When the (10$\bar{1}$0) surface plane of hexagonal TiV$_2$ (space group P6$_3$/mmc) (slab thickness = 4.3 Å) is calculated with LDA, the calculated band gap E$_g$ is 0.00 eV.

We ran HSEsol on the (110) surface plane of orthorhombic MgNiSi (space group Pnma) (slab thickness = 10.1 Å) and found that its calculated band gap E$_g$ is 0.00 eV.

We ran HSE06 on the (110) surface plane of orthorhombic Ti$_2$Pd$_3$ (space group Cmcm) (slab thickness = 13.3 Å) and found that its calculated band gap E$_g$ is 0.00 eV.

When the (110) surface plane of tetragonal Hf$_4$MoPd$_3$ (space group P4/mmm) (slab thickness = 11.5 Å) is calculated with vdW-DF-cx, the calculated band gap E$_g$ is 0.00 eV.

When triclinic ordered SiSe$_{0.25}$S$_{0.75}$ (space group P1) is calculated with r2SCAN+rVV10, the calculated band gap E$_g$ is 0.36 eV.

When orthorhombic Ni$_2$AlGe$_3$ (space group C222$_1$) is calculated with GGA-PBEsol, the calculated band gap E$_g$ is 0.00 eV.

When the (10-10) surface of Y2SnN (space group P63/mmc) (15.1 Å film) is calculated with HSE06, the calculated band gap E$_g$ is 0.00 eV.

When tetragonal BaMg$_2$As$_2$ (space group I4/mmm) is calculated with HSE06, the calculated band gap E$_g$ is 1.10 eV.

When triclinic YScCuS$_2$Te$_2$O$_{14}$ (space group P1) is calculated with B3LYP, the calculated band gap E$_g$ is 3.93 eV.

When tetragonal La$_2$CoAuC (space group P4/mmm) is calculated with mBEEF, the calculated band gap E$_g$ is 0.00 eV.

We ran GGA-PBEsol on a (100) film of CaCo$_2$Si$_2$ (~10 Å thick, outermost Co replaced by Ni) and found that its calculated band gap E$_g$ is 0.00 eV.

When monoclinic Fe$_2$Ir$_5$Ni$_2$ (space group C2/m) is calculated with HISS (remark: not the ground state), the calculated band gap E$_g$ is 0.00 eV.

When the (100) surface plane of tetragonal SrRhGe$_3$ (space group I4mm) (slab thickness = 4.4 Å) is calculated with HSE06, the calculated band gap E$_g$ is 0.00 eV.

When AlGaGe2O7 (space group Cc) is calculated with mTASK, the calculated band gap E$_g$ is 5.36 eV.

We ran optB88-vdW on a sheet of monoclinic HfSbSe$_4$ (space group C2/m) (2 layers thick) and found that its calculated band gap E$_g$ is 0.00 eV.

When the (11$\bar{2}$0) surface plane of hexagonal Fe$_2$Co (space group P$\bar{6}$m2) (slab thickness = 3.6 Å) is calculated with GGA-PBEsol, the calculated band gap E$_g$ is 0.00 eV.

We ran HSE12s on a (0001) film of Pt2Cu (about 13 Å thick, with Pd for the outermost Pt) and found that its calculated band gap E$_g$ is 0.00 eV.

We ran r²SCAN on the (10$\bar{1}$0) surface plane of hexagonal Zr$_2$TiAl$_3$ (space group P6$_3$/mmc) (slab thickness = 9.3 Å) and found that its calculated band gap E$_g$ is 0.00 eV.

We ran GGA-PBEsol on the (100) surface plane of tetragonal CaLa$_4$Te$_5$ (space group I4/mmm) (slab thickness = 9.0 Å) and found that its calculated band gap E$_g$ is 0.00 eV.

We ran LDA on the (100) surface plane of monoclinic InGa$_3$Al$_2$As$_6$ (space group C2) (slab thickness = 18.2 Å) and found that its calculated band gap E$_g$ is 0.89 eV.

When monoclinic CaMg$_5$InGa (space group C2/c) is calculated with HISS, the calculated band gap E$_g$ is 0.00 eV.

We ran HSE06 on hexagonal SrHOBr (space group P6$_3$mc) and found that its calculated band gap E$_g$ is 5.71 eV.

When a (001) film of Zr3NbBi (about 11 Å thick (on the ordered crystal's own axes), with Sn for the outermost Bi) is calculated with r²SCAN, the calculated band gap E$_g$ is 0.00 eV.

When the (11$\bar{2}$0) surface plane of trigonal Cd$_2$HgSSe$_2$ (space group P3m1) (slab thickness = 4.3 Å) is calculated with HSE06, the calculated band gap E$_g$ is 2.51 eV.